Calculated properties

Within r²SCAN ΔSCF on r²SCAN+rVV10 geometries, a surface C atom (bonded to 3 H, and to C of the adsorbate; 1.0 Å above the adsorbate-free surface's top heavy atom) beside reacted hexafluorobutadiene (turned into C5H3F6 (with CH3 from the slab, on Si)) on CH3-capped (101) facet of SiO2 in the α-cristobalite phase with 4.9 Si–CH3 bonds per nm² (0.61 nm⁻² coverage) (remark: its lab check passed, but had no case like this; other products may be lower) is found to have a C 1s core ionization energy (relative to the vacuum level of the surface with no adsorbate, calibrated using one experimental peak) of 290.35 eV.

A C atom (in C6H6N; bonded to H and 2 C, and to Ru of the surface; C-C 1.43 to 1.44 Å, C-surface Ru 2.17 Å; one of 3 alike) of the adsorbed product of the step aniline → NHPh* + H* (aniline dissociates at a bond to H) on bare Ru(0001) slab (0.99 nm⁻² coverage) was studied in RPBE ΔSCF on r²SCAN+rVV10 geometries (remark: its lab check passed, but had no case like this; the product may have lower forms), where its C 1s XPS peak position on a Fermi-referenced binding-energy scale calibrated with one measured line equals 284.20 eV.